Crystal	Case	Functional	Remark	Result
gaseous Si2Me6	name: hexamethyldisilane	ωB97M-V without VV10//ωB97X-D3(BJ)	-	dipole moment 0.00 D
gaseous Pt(SiH3)(acac)	acac: acetylacetonate	ωB97X-D3(BJ)	a species has a lower, rearranged form	dipole moment 2.19 D
gaseous NiHCp	-	ωB97X-D3(BJ)	-	dipole moment 1.99 D
gaseous Tm(C2H12B2N)3(thf) (C2H12B2N has SMILES [BH3-][N+]([BH3-])(C)C)	from the crystal with space group P21/c, 4 formula units per primitive cell	rev-vdW-DF2	-	dipole moment 5.32 D; average Tm–O bond length 2.371 Å; average Tm–B bond length 2.785 Å
gaseous Cu(NH2)	-	PBE0-D3(BJ)	-	dipole moment 2.77 D; ε<sub>HOMO</sub> -6.17 eV; calculated HOMO-LUMO separation 3.97 eV; ZPE 63.6 kJ mol⁻¹; standard-state entropy at 298 K 250 J/(mol K); harmonic IR peak position of the most intense band 666 cm^-1
gaseous Ni(SiH2Cl)(tmeda)Cl	tmeda: tetramethylethylenediamine	ωB97X-D3(BJ)	-	dipole moment 9.90 D
isolated neutral Ar–Cd atom pair	lowest electronic state found, positive when Cd carries the partial positive charge	scalar-relativistic r2SCAN	the basis may hold a barely bound electron too tightly	permanent dipole moment (PDM) at R = 0.45 Å -3.58 D
isolated neutral O–I atom pair	lowest electronic state found, positive when I carries the partial positive charge	scalar-relativistic r2SCAN	-	permanent dipole moment (PDM) at R = 0.2 Å 4.06 D; permanent dipole moment (PDM) at R = 0.25 Å 3.65 D; permanent dipole moment (PDM) at R = 0.3 Å 2.65 D; permanent dipole moment (PDM) at R = 0.35 Å 1.30 D; permanent dipole moment (PDM) at R = 0.4 Å 1.04 D; permanent dipole moment (PDM) at R = 0.45 Å 1.71 D
gaseous MgCl(NHMe)	-	PBE0-D3(BJ)	-	dipole moment 2.14 D; ε<sub>HOMO</sub> -6.09 eV; calculated HOMO-LUMO separation 4.77 eV; ZPE 142.8 kJ mol⁻¹; standard-state entropy at 298 K 330 J/(mol K); harmonic IR peak position of the most intense band 2980 cm^-1
gaseous PbH3	-	PBE0-D3(BJ)	-	dipole moment 0.50 D; ε<sub>HOMO</sub> -6.15 eV; calculated HOMO-LUMO separation 2.78 eV; ZPE 42.6 kJ mol⁻¹; standard-state entropy at 298 K 249 J/(mol K); harmonic IR peak position of the most intense band 1778 cm^-1
gaseous NFCl2	name: dichlorofluoroamine	ωB97M-V without VV10//ωB97X-D3(BJ)	-	dipole moment 0.84 D; orientationally averaged static electronic polarizability 6.53 Å³
gaseous PdF3	name: palladium trifluoride	ωB97M-V without VV10//ωB97X-D3(BJ)	-	dipole moment 2.94 D
isolated neutral P–W atom pair	lowest electronic state found, positive when W carries the partial positive charge	scalar-relativistic r2SCAN	-	permanent dipole moment (PDM) at R = 0.6 Å 0.63 D; permanent dipole moment (PDM) at R = 0.7 Å 0.21 D; permanent dipole moment (PDM) at R = 0.8 Å 0.22 D; permanent dipole moment (PDM) at R = 0.9 Å 0.74 D; permanent dipole moment (PDM) at R = 1 Å 1.21 D; permanent dipole moment (PDM) at R = 1.1 Å 1.29 D
gaseous B(NMe2)(OH)2	-	PBE0-D3(BJ)	-	dipole moment 1.76 D; ε<sub>HOMO</sub> -6.62 eV; calculated HOMO-LUMO separation 6.29 eV; ZPE 308.0 kJ mol⁻¹; standard-state entropy at 298 K 351 J/(mol K); harmonic IR peak position of the most intense band 1583 cm^-1
an isolated pair of neutral Ga and Pb atoms	lowest electronic state found, positive if the Pb end is positive	scalar-relativistic r2SCAN	-	permanent dipole moment (PDM) at R = 0.35 Å -0.89 D; permanent dipole moment (PDM) at R = 0.4 Å -3.28 D; permanent dipole moment (PDM) at R = 0.45 Å -3.25 D; permanent dipole moment (PDM) at R = 0.5 Å -2.93 D; permanent dipole moment (PDM) at R = 0.6 Å 1.62 D; permanent dipole moment (PDM) at R = 0.7 Å -1.03 D
an isolated pair of neutral Ca and Hf atoms	lowest electronic state found, positive if the Hf end is positive	scalar-relativistic r2SCAN	-	permanent dipole moment (PDM) at R = 1.3 Å -0.47 D; permanent dipole moment (PDM) at R = 1.4 Å -0.81 D; permanent dipole moment (PDM) at R = 1.5 Å -1.17 D; permanent dipole moment (PDM) at R = 1.6 Å -1.57 D; permanent dipole moment (PDM) at R = 1.8 Å -5.57 D; permanent dipole moment (PDM) at R = 2 Å -5.03 D
isolated neutral N–Mg atom pair	lowest electronic state found, positive when Mg carries the partial positive charge	scalar-relativistic r2SCAN	-	permanent dipole moment (PDM) at R = 0.3 Å -1.58 D; permanent dipole moment (PDM) at R = 0.35 Å -1.46 D; permanent dipole moment (PDM) at R = 0.4 Å 1.61 D; permanent dipole moment (PDM) at R = 0.45 Å 1.86 D; permanent dipole moment (PDM) at R = 0.5 Å 1.73 D; permanent dipole moment (PDM) at R = 0.6 Å 1.38 D
gaseous Si(CH3)2(N(CH3)2)(Si(OSiH3)3)	-	ωB97X-D3(BJ)	-	dipole moment 2.24 D
gaseous Co(tmeda)(CH3O)Cl	tmeda: tetramethylethylenediamine	ωB97X-D3(BJ)	-	dipole moment 7.45 D
gaseous Si(CH2SiMe3)F3	-	PBE0-D3(BJ)	-	dipole moment 2.96 D; ε<sub>HOMO</sub> -8.68 eV; calculated HOMO-LUMO separation 8.25 eV; ZPE 388.4 kJ mol⁻¹; standard-state entropy at 298 K 478 J/(mol K); harmonic IR peak position of the most intense band 860 cm^-1
gaseous WOF4(thf)	thf: tetrahydrofuran	PBE0-D3(BJ)	-	dipole moment 5.96 D; ε<sub>HOMO</sub> -8.72 eV; calculated HOMO-LUMO separation 5.76 eV; ZPE 347.5 kJ mol⁻¹; standard-state entropy at 298 K 472 J/(mol K); harmonic IR peak position of the most intense band 668 cm^-1
gaseous SiCl3(OH)	-	PBE0-D3(BJ)	-	dipole moment 1.58 D; ε<sub>HOMO</sub> -9.34 eV; calculated HOMO-LUMO separation 8.69 eV; ZPE 51.9 kJ mol⁻¹; standard-state entropy at 298 K 352 J/(mol K); harmonic IR peak position of the most intense band 611 cm^-1
isolated neutral F–Sb atom pair	lowest electronic state found, positive when Sb carries the partial positive charge	scalar-relativistic r2SCAN	-	permanent dipole moment (PDM) at R = 0.5 Å -1.67 D; permanent dipole moment (PDM) at R = 0.6 Å -0.62 D; permanent dipole moment (PDM) at R = 0.7 Å -1.27 D; permanent dipole moment (PDM) at R = 0.8 Å -1.90 D; permanent dipole moment (PDM) at R = 0.9 Å -3.32 D; permanent dipole moment (PDM) at R = 1 Å -3.44 D
gaseous Ga(OSiH3)	name: (siloxo)gallium	ωB97M-V without VV10//ωB97X-D3(BJ)	-	dipole moment 1.73 D
gaseous SiBrI2	name: bromodiiodosilyl radical	ωB97M-V without VV10//ωB97X-D3(BJ)	-	dipole moment 0.40 D
isolated neutral F–Ti atom pair	lowest electronic state found, positive when Ti carries the partial positive charge	scalar-relativistic r2SCAN	-	permanent dipole moment (PDM) at R = 1.5 Å 1.39 D
gaseous HfBr3	-	PBE0-D3(BJ)	-	dipole moment 0.01 D; ε<sub>HOMO</sub> -6.07 eV; calculated HOMO-LUMO separation 3.65 eV; ZPE 5.6 kJ mol⁻¹; standard-state entropy at 298 K 375 J/(mol K); harmonic IR peak position of the most intense band 276 cm^-1
gaseous AlMe(CF3)	name: methyl(trifluoromethyl)aluminium	ωB97M-V without VV10//ωB97X-D3(BJ)	-	dipole moment 3.09 D
isolated neutral Be–Pt atom pair	lowest electronic state found, positive when Pt carries the partial positive charge	scalar-relativistic r2SCAN	-	permanent dipole moment (PDM) at R = 1.6 Å -0.96 D
gaseous SeBr2	-	PBE0-D3(BJ)	-	dipole moment 0.64 D; ε<sub>HOMO</sub> -6.85 eV; calculated HOMO-LUMO separation 3.82 eV; ZPE 4.3 kJ mol⁻¹; standard-state entropy at 298 K 317 J/(mol K); harmonic IR peak position of the most intense band 306 cm^-1
gaseous PbMe2	-	PBE0-D3(BJ)	-	dipole moment 0.60 D; ε<sub>HOMO</sub> -6.00 eV; calculated HOMO-LUMO separation 3.75 eV; ZPE 181.2 kJ mol⁻¹; standard-state entropy at 298 K 335 J/(mol K); harmonic IR peak position of the most intense band 437 cm^-1
isolated neutral Be–Os atom pair	lowest electronic state found, positive when Os carries the partial positive charge	scalar-relativistic r2SCAN	-	permanent dipole moment (PDM) at R = 1 Å -1.47 D; permanent dipole moment (PDM) at R = 1.1 Å -0.51 D; permanent dipole moment (PDM) at R = 1.2 Å 0.17 D; permanent dipole moment (PDM) at R = 1.3 Å -0.31 D; permanent dipole moment (PDM) at R = 1.4 Å 0.14 D; permanent dipole moment (PDM) at R = 1.5 Å 0.46 D